DFT results

Co2AlSi (Fm-3m), (110) surface, 5.9 Å film / BEEF-vdW / average DOS within approximately ±0.2 eV of the Fermi level 0.636 states/eV per atom / DOS spin polarization near E_F -0.83 % / maximum site-projected spin moment 0.024 Bohr magnetons